Simulation summary

Cr2TaNbC4 (R3m), R3m order with 30% unlike pairs by r²SCAN → computed bandgap 0.00 eV